First-principles data

amorphous In-Ga-Zn oxide (In:Ga:Zn = 3:1:1), In atom (neighbours O at 2.06, 2.09, 2.14, 2.21 and 2.35 Å; nearest metal Ga at 2.92 Å; 2.71 Å from the defect) at an O vacancy (charge +1; the missing O was bonded to 3 In and 1 Zn; nearest metals In at 2.1 Å, In at 2.3 Å, Zn at 2.6 Å, In at 2.7 Å and Zn at 2.9 Å) by r²SCAN (remark: a learned potential made the glass; it may ionize in a larger cell; this form is never the stable one in HSE06) → net s spin on the atom (in its PAW sphere) 0.008 electrons, net p spin on the atom (in its PAW sphere) 0.001 electrons, net d spin on the atom (in its PAW sphere) 0.001 electrons
(101) facet of SiO2 (α-cristobalite) terminated by NH2 at an areal density of 4.9 nm⁻², band of the scissor of NH2 bonded to Si (one mode per cell) at the reacting site before the step N-H* + SiMe3(NMe2) → N-SiMe3* + HNMe2, computational cell 1.6 nm² in area by r2SCAN+rVV10 (remark: such values missed their lab check in r2SCAN+rVV10; one of several forms of this termination) → harmonic wavenumber 1562 cm-1, harmonic wavenumber with D in place of H 1171 cm-1
amorphous InGaZnO4 (cooled at 3 K/ps), Ga atom (bonded to 4 O at 1.85 to 1.95 Å), defect-free, quenched sample 7 by r2SCAN with semicore states (remark: such values missed their lab check; a learned potential made the glass) → quadrupole coupling C_Q of ⁷¹Ga -14.4 MHz
gaseous MoFCl4⁻, triplet, anion of: tetrachlorofluoromolybdenum by PBE0-D3(BJ)//ωB97X-D3(BJ) (remark: the singlet is spin-contaminated, so the true gap is probably about twice this) → electronic energy of the singlet relative to the triplet 0.33 eV
Al3Sc (Pm-3m), self-supporting film (orientation (100), thickness 1.02 nm), thickness 5 atomic layers, two Al-terminated surfaces, plus an ordered top-side O adlayer, areal density 6 at./nm², T = 300 K, I ∥ [011] by RPBE on rescaled r2SCAN geometries (remark: not checked against measurements) → ballistic conductance per width 5.72 G₀/nm, ballistic conductance per cross-sectional area 0.428 ×10¹⁵ S/m², ratio to the bulk's ballistic conductance per area 0.763, ratio to the bulk's conductivity (at the same constant relaxation time) 0.654, ratio to the clean film's ballistic conductance (along the same crystal direction) 0.793
diamond cubic Si (Fd-3m), Zn on Si's site, charge 0, spin 1, about C3v symmetry, nucleus: Zn with 4 Si at 2.34 to 2.45 Å, part of the defect and with the most spin by HSE06 (remark: the ground state is unsure; sensitive to the k-mesh) → net spin on the atom (in its Voronoi cell) 0.248 electrons, net s spin on the atom (in its PAW sphere) -0.005 electrons, net p spin on the atom (in its PAW sphere) 0.117 electrons, net d spin on the atom (in its PAW sphere) 0.017 electrons
F-transfer step from adsorbed BF3 to the Ir(211) surface, BF3* → BF2* + F* by harmonic transition-state theory on rev-vdW-DF2 (remark: this method missed its lab check on barriers) → log10 of the forward rate constant in s⁻¹ (200 °C) 8.2, log10 of the forward rate constant in s⁻¹ (300 °C) 8.8, log10 of the forward rate constant in s⁻¹ (400 °C) 9.2, log10 of the backward rate constant in s⁻¹ (300 °C, per site at unit coverages) 9.8, log10 of the reaction probability per collision from the gas (300 °C) -4.0
amorphous oxide with a metal composition of In:Ga:Zn = 2:1:2, O atom (neighbours Ga at 1.87 Å (which has 4 O), Zn at 2.07 Å (5 O), Zn at 2.10 Å (4 O), In at 2.36 Å (5 O); 3.22 Å from the defect) at an O vacancy holding two H (charge 0; as two H on metals; the missing O was bonded to 3 In and 1 Ga; nearest metals Ga at 1.9 Å, In at 2.3 Å, In at 2.6 Å, In at 2.6 Å and Ga at 3.3 Å) by HSE06 ΔSCF on r2SCAN geometries (remark: not checked against measurements; a learned potential made the glass) → core-level O 1s binding-energy shift (relative to its element's mean in the defect-free film) -0.13 eV
amorphous MoO3 with 4.1 OH per nm² (a model of molybdenum's native oxide), reaction O-[C3H9Si]* + HfCl4 → O-HfCl3* + [C3H9Si]Cl at a full inhibitor layer of (dimethylamino)trimethylsilane (bound by SiMe3(NMe2) + H* → SiC3H9* + C2H7N; 2.7 per nm²), less one molecule per cell,, 1.46 nm² cell, gas at 10 Pa by transition-state theory on HSE06-D3(BJ)//r2SCAN+rVV10 (remark: not checked against measurements; one patch of a glass that a learned potential made; with estimated vibrations) → log10 of the rate constant of the reaction from the adsorbed state in s⁻¹ (250 °C) -3.6
amorphous oxide with a metal composition of In:Ga:Zn = 1:2:1, In atom (bonded to 6 O; 3.28 Å from the defect) at an O vacancy holding one H (charge -1; as H on metal; the missing O was bonded to 1 In, 2 Ga and 1 Zn; nearest metals Ga at 1.8 Å, In at 2.0 Å, In at 2.2 Å, Zn at 2.5 Å and In at 3.2 Å) by r²SCAN (remark: such values missed their lab check, which had only other elements; a learned potential made the glass; the structure isn't a minimum in HSE06; metals trap two of the electrons, and in HSE06 such forms are almost never as stable as charge +1) → quadrupole coupling C_Q of ¹¹⁵In -275 MHz, field-gradient asymmetry η 0.45
pristine W(110), MoCl5 adsorbed on a full inhibitor layer of benzotriazole (bound by benzotriazole → C6H5N3*; 2.0 per nm²), 1.48 nm² of surface per supercell by optB88-vdW//r2SCAN+rVV10 (remark: not checked against measurements) → molecular adsorption energy (negative if bound) -1.96 eV
barium-doped HfO2 in the polar Pca2_1 phase, Ba on 3.12% of cation sites with compensating V_O on 1.56% of O sites, -3% biaxial strain relative to the polar phase's (001) plane, lowest-energy orientation for this phase, one Hf31BaO63 SQS cell by LDA (remark: not checked against measurements) → energy relative to the polar Pca21 film -62.7 meV per formula unit
coherent epitaxial Al film on Pt(110) by rev-vdW-DF2 (remark: the same calculation in r2SCAN+rVV10 missed its lab check on wetting) → energy per atom to add monolayer 3 from the unstrained bulk metal -0.29 eV
clean AlN(0001)-(2×2) surface with Al adatoms, reaction H2O(g) → OH* + H* (dissociative adsorption; OH goes to the Al rest atom and H to the Al adatom) at an adatom and the nearest rest atom (bare Al and bare Al), simulation box cross-sectional area: 1.00 nm2 by r2SCAN+rVV10 (remark: not checked against measurements) → adsorption energy before reaction (negative if bound) -1.87 eV, reaction energy (from the separated reactants to the product) -2.76 eV
gaseous MoO2HI by PBE0-D3(BJ) → dipole moment 1.96 D, HOMO energy -8.60 eV, calculated HOMO-LUMO gap 4.69 eV, zero-point energy 37.1 kJ/mol, standard entropy at 298 K 335 J/(mol K), harmonic wavenumber of the strongest infrared band 1032 cm-1
quartz-type GeO2, oxygen vacancy, charge +1, spin 1/2, about C1 symmetry, nucleus: O with 2 Ge at 1.74 Å, 4.43 Å from the atom with the most spin by DD-PBE0 on HSE06 geometries (remark: this charge is never the stable one) → isotropic ¹⁷O hyperfine coupling a -7.15 MHz, axial ¹⁷O hyperfine coupling b (A∥ = a + 2b) -0.94 MHz, quadrupole coupling eQVzz/h of ¹⁷O -7.73 MHz, net spin on the atom (in its Voronoi cell) 0.006 electrons